In6SnBi2 [No. 12]; r²SCAN+rVV10; average volume of indium atoms by Bader partitioning: 26.4 Å^3; average volume of tin atoms by Bader partitioning: 29.8 Å^3; average volume of bismuth atoms by Bader partitioning: 33.1 Å^3
Ba2Ca(BO3)2 [No. 12]; DFT-r2SCAN; average volume of barium atoms by Bader partitioning: 23.1 Å^3; average volume of calcium atoms by Bader partitioning: 11.3 Å^3; average volume of boron atoms by Bader partitioning: 1.6 Å^3; average volume of oxygen atoms by Bader partitioning: 15.3 Å^3
C9H19Cl2N3O5Pt [P-1]; r²SCAN+rVV10; average volume of nitrogen atoms by Bader partitioning: 12.8 Å^3; average volume of hydrogen atoms by Bader partitioning: 5.3 Å^3; average volume of platinum atoms by Bader partitioning: 13.3 Å^3; average volume of carbon atoms by Bader partitioning: 7.7 Å^3; average volume of oxygen atoms by Bader partitioning: 15.7 Å^3; average volume of chlorine atoms by Bader partitioning: 29.1 Å^3
α-titanium nitride iodide [No. 59]; r²SCAN+rVV10; average volume of titanium atoms by Bader partitioning: 8.3 Å^3; average volume of nitrogen atoms by Bader partitioning: 13.7 Å^3; average volume of iodine atoms by Bader partitioning: 40.4 Å^3
Ba2Be2UO6 [No. 166]; r²SCAN+U; average volume of barium atoms by Bader partitioning: 23.5 Å^3; average volume of beryllium atoms by Bader partitioning: 1.6 Å^3; average volume of uranium atoms by Bader partitioning: 16.9 Å^3; average volume of oxygen atoms by Bader partitioning: 15.8 Å^3
CsIn4Cl5 [No. 12]; r²SCAN+rVV10; average volume of cesium atoms by Bader partitioning: 39.0 Å^3; average volume of indium atoms by Bader partitioning: 31.4 Å^3; average volume of chlorine atoms by Bader partitioning: 33.6 Å^3
Na5SrCl7 [No. 63]; DFT-r2SCAN; average volume of sodium atoms by Bader partitioning: 9.1 Å^3; average volume of strontium atoms by Bader partitioning: 18.9 Å^3; average volume of chlorine atoms by Bader partitioning: 34.4 Å^3
C12H16MoO6S4 [No. 2]; r²SCAN+rVV10; average volume of molybdenum atoms by Bader partitioning: 12.9 Å^3; average volume of hydrogen atoms by Bader partitioning: 6.0 Å^3; average volume of carbon atoms by Bader partitioning: 9.8 Å^3; average volume of oxygen atoms by Bader partitioning: 16.4 Å^3; average volume of sulfur atoms by Bader partitioning: 16.4 Å^3
YSn2 [No. 65]; DFT-r2SCAN; average volume of yttrium atoms by Bader partitioning: 17.2 Å^3; average volume of tin atoms by Bader partitioning: 31.0 Å^3
K2FeCl5·H2O [No. 62]; r²SCAN+U; average volume of potassium atoms by Bader partitioning: 21.8 Å^3; average volume of iron atoms by Bader partitioning: 8.8 Å^3; average volume of oxygen atoms by Bader partitioning: 17.0 Å^3; average volume of hydrogen atoms by Bader partitioning: 2.0 Å^3; average volume of chlorine atoms by Bader partitioning: 32.3 Å^3
Ca2Rh4CuSb3 [No. 115]; DFT-r2SCAN; average volume of calcium atoms by Bader partitioning: 14.0 Å^3; average volume of rhodium atoms by Bader partitioning: 21.8 Å^3; average volume of copper atoms by Bader partitioning: 14.8 Å^3; average volume of antimony atoms by Bader partitioning: 23.2 Å^3
Cs2CoPd2Se4 [No. 69]; r²SCAN+rVV10; average volume of cesium atoms by Bader partitioning: 36.6 Å^3; average volume of cobalt atoms by Bader partitioning: 14.6 Å^3; average volume of palladium atoms by Bader partitioning: 20.6 Å^3; average volume of selenium atoms by Bader partitioning: 30.5 Å^3
Sr3Al2N4 [No. 52]; DFT-r2SCAN; average volume of strontium atoms by Bader partitioning: 17.8 Å^3; average volume of aluminum atoms by Bader partitioning: 4.0 Å^3; average volume of nitrogen atoms by Bader partitioning: 19.9 Å^3
Cs2ZnSn3Se8 [P212121]; r²SCAN+rVV10; average volume of cesium atoms by Bader partitioning: 40.1 Å^3; average volume of zinc atoms by Bader partitioning: 14.9 Å^3; average volume of tin atoms by Bader partitioning: 20.5 Å^3; average volume of selenium atoms by Bader partitioning: 37.1 Å^3
Y3Mg4Pt4 [No. 71]; DFT-r2SCAN; average volume of yttrium atoms by Bader partitioning: 16.0 Å^3; average volume of magnesium atoms by Bader partitioning: 6.7 Å^3; average volume of platinum atoms by Bader partitioning: 38.4 Å^3
La2Sc4Si3O2 [No. 139]; DFT-r2SCAN; average volume of lanthanum atoms by Bader partitioning: 25.0 Å^3; average volume of scandium atoms by Bader partitioning: 11.0 Å^3; average volume of silicon atoms by Bader partitioning: 32.9 Å^3; average volume of oxygen atoms by Bader partitioning: 13.4 Å^3
La3SnC [P-1]; DFT-r2SCAN; average volume of lanthanum atoms by Bader partitioning: 28.0 Å^3; average volume of tin atoms by Bader partitioning: 46.6 Å^3; average volume of carbon atoms by Bader partitioning: 13.8 Å^3
CoGaCrO4 [No. 91]; r²SCAN+U; average volume of cobalt atoms by Bader partitioning: 11.2 Å^3; average volume of gallium atoms by Bader partitioning: 6.9 Å^3; average volume of chromium atoms by Bader partitioning: 7.7 Å^3; average volume of oxygen atoms by Bader partitioning: 11.8 Å^3
SrCaCuGe2Si [No. 69]; DFT-r2SCAN; average volume of strontium atoms by Bader partitioning: 18.9 Å^3; average volume of calcium atoms by Bader partitioning: 15.1 Å^3; average volume of copper atoms by Bader partitioning: 19.9 Å^3; average volume of germanium atoms by Bader partitioning: 27.3 Å^3; average volume of silicon atoms by Bader partitioning: 25.3 Å^3
Sr2La4Mg2RuO12 [No. 129]; DFT-r2SCAN; average volume of strontium atoms by Bader partitioning: 16.1 Å^3; average volume of lanthanum atoms by Bader partitioning: 18.3 Å^3; average volume of magnesium atoms by Bader partitioning: 4.1 Å^3; average volume of ruthenium atoms by Bader partitioning: 10.2 Å^3; average volume of oxygen atoms by Bader partitioning: 13.5 Å^3
C13H16Ru [No. 2]; r²SCAN+rVV10; average volume of ruthenium atoms by Bader partitioning: 17.0 Å^3; average volume of carbon atoms by Bader partitioning: 9.7 Å^3; average volume of hydrogen atoms by Bader partitioning: 6.4 Å^3
TaMoNi14 [No. 123]; DFT-r2SCAN; average volume of tantalum atoms by Bader partitioning: 12.0 Å^3; average volume of molybdenum atoms by Bader partitioning: 12.7 Å^3; average volume of nickel atoms by Bader partitioning: 11.0 Å^3
C18H20O [No. 2]; r²SCAN+rVV10; average volume of carbon atoms by Bader partitioning: 10.3 Å^3; average volume of hydrogen atoms by Bader partitioning: 6.5 Å^3; average volume of oxygen atoms by Bader partitioning: 13.7 Å^3
NaLa4AuO8 [No. 65]; DFT-r2SCAN; average volume of sodium atoms by Bader partitioning: 8.2 Å^3; average volume of lanthanum atoms by Bader partitioning: 18.5 Å^3; average volume of gold atoms by Bader partitioning: 18.1 Å^3; average volume of oxygen atoms by Bader partitioning: 14.0 Å^3